Simulation summary

[DFT (r2SCAN)] AlGaSc, slab cut parallel to the (001) plane, around 8 Å in thickness, indices relative to the ordered structure's axes, outermost Ga exchanged for Cd: electron work function = 3.71 eV
[DFT-PBEsol] LaSc2NO2 [P-3m1], (11-20) surface, 4.8 Å film: electron work function = 2.56 eV
[MS0] ScRh6Ga5 [Cmmm], (010) surface, 19.2 Å film: electron work function = 4.95 eV
[DFT (r2SCAN)] V₂CSn MAX phase, (112̄0)-oriented surface, film thickness 7.7 Å: electron work function = 4.09 eV
[DFT-PBEsol] Pd₃Se₂ [#155], (0001)-oriented surface, film thickness 13.0 Å: electron work function = 5.29 eV
[HSE12s] CaCu4Zn2 [I4/mmm], (101) surface, 11.7 Å film: electron work function = 4.27 eV
[DFT (r2SCAN)] In₂AgNi [#44], (010)-oriented surface, film thickness 8.6 Å (remark: doubtful: the cells may differ in a second way, such as a distortion that only some of them made, so their differences needn't come from the stated change): electron work function = 3.92 eV
[DFT-PBEsol] Co₂La₄Mg₃ [#10], (110)-oriented surface, film thickness 6.6 Å: electron work function = 2.77 eV
[hybrid DFT (HSE06)] InCuAu [#139], (001)-oriented surface, film thickness 20.4 Å (remark: doubtful): electron work function = 4.20 eV
[WC] V2PtNi8 [C2/m], (001) surface, 10.8 Å film: electron work function = 4.10 eV
[SCAN+rVV10] RhPdZnGa, (110) film, about 8 Å thick, with Al for the outermost Ga: electron work function = 5.02 eV
[vdW-DF-C09] NiGe4 [P4/nbm], (101) surface, 7.6 Å film: electron work function = 4.36 eV
[mBEEF] SnGa₂Co₂ [#164], (0001)-oriented surface, film thickness 9.7 Å: electron work function = 4.83 eV
[DFT (r2SCAN)] InTi₂S [#160], (112̄0)-oriented surface, film thickness 10.0 Å: electron work function = 3.58 eV
[rev-vdW-DF2] CaLa2Zn [P4mm], (110) surface, 10.3 Å film: electron work function = 2.92 eV
[DFT (r2SCAN)] AgPdPt₂Mg₄ [#166], (112̄0)-oriented surface, film thickness 9.0 Å: electron work function = 4.07 eV